Simulation summary

the (110) Cu2HgGeS2Te2 surface (space group No. 42) (14.5 Å film) was studied in HSE06 (remark: doubtful: it includes the strain energy of another functional's geometry), where its surface energy equals 0.37 J m⁻².